r²SCAN+rVV10 predicts that the antipolar Pbca phase of Hf₀.₅Zr₀.₅O₂ with Y substituted on 6.25% of the cation sites and 1.56% of the O sites vacant for charge compensation (epitaxially strained to the (001) plane of the polar phase at -3% biaxial strain, in its own lowest-energy orientation, single Hf₁₅Zr₁₅Y₂O₆₃ SQS) has an effective coordination number (ECN) of Y of 6.4, a mean bond length at Y sites of 2.249 angstrom, an effective coordination number (ECN) of Hf of 6.8, a mean bond length at Hf sites of 2.126 angstrom, an effective coordination number (ECN) of Zr of 6.7 and a mean bond length at Zr sites of 2.138 angstrom.